Computed values

compound, space group, case, functional, remark, surface energy [J/m^2]
BaAc5Sb2TeS3, P4/mmm, (001) surface, r²SCAN+rVV10, -, 0.61
Ni2Zn3Sn2, P63/mmc, "(20-21) surface, no spin", r2SCAN, perhaps lowered by a distortion, 0.92
Bi4TeSe4S, R-3m, (0001)-oriented surface, r²SCAN+rVV10, -, 0.15
La6N2H4As5, P2_1/c, (100)-oriented surface, r²SCAN+D4, -, 0.14